First-principles data

rev-vdW-DF2 run on Pb₄SSe₃ [Pm, monoclinic], at 2 GPa finished: cell volume per atom = 28 Å^3/atom
DFT (PBEsol) run on Al2GeSiO7 [Cm] finished: cell volume per atom = 11 Å^3/atom
PET-OMAD-S (machine-learned potential) run on ScZnAlO₄ (scandium zinc aluminum oxide) [R3m, rhombohedral], +2% biaxial strain in the (0001) plane finished: cell volume per atom = 11 Å^3/atom
r2SCAN meta-GGA run on SnSi₃O₈ [C2/m, monoclinic], +0.5% biaxial strain in the (100) plane finished: cell volume per atom = 9 Å^3/atom
PET-MAD-S 1.6 (machine-learned potential) run on ZnIn2SiO6 [R-3] finished: cell volume per atom = 10 Å^3/atom
DFT-LDA run on Zr₂SeTe₃ [P3m1, trigonal] finished: cell volume per atom = 27 Å^3/atom
PET-OMAD-S (machine-learned potential) run on TlTi₅S₈ (thallium titanium sulfide) [C2/m, monoclinic], +1.2% biaxial strain in the (001) plane finished: cell volume per atom = 18 Å^3/atom
r2SCAN meta-GGA run on TiTaC (titanium tantalum carbide) [P3m1, trigonal] finished: cell volume per atom = 13 Å^3/atom